1. (1 0 0) SrAgAl2Si surface (Imm2), 6.3 Å film: r2SCAN+SOC vacuum work function 3.79 eV
2. (1 1 0) Pd2Cu2Sn surface (C2/m), 10.1 Å film: r2SCAN+SOC vacuum work function 4.38 eV
3. ZrMoSe4, bismuth-on-selenium substitution (next to 2 Mo and 1 Zr) in a sheet, 1 in 24: MS-B86bl (remark: doubtful: a missing or small moment may come from starting with too little spin, or none) vacuum work function 5.50 eV
4. (11-20) Ru2PtAg surface (R3m), 4.1 Å film: HSE06 hybrid DFT vacuum work function 4.56 eV